First-principles data

- H_i in a-In-Ga-Zn-O (In:Ga:Zn = 4:2:3), 168-atom model no. 6: r²SCAN (remark: a learned potential made the glass; the activation energy is too high, to judge by measurements) long-range migration barrier from the lowest-energy site, charge state +1 1.20 eV
- hydrogen interstitial (H_i) in amorphous InGaZnO₄, 168-atom model no. 4: HISS (remark: a learned potential made the glass; the activation energy is too high, to judge by measurements) long-range migration barrier from the lowest-energy site, charge state +1 1.70 eV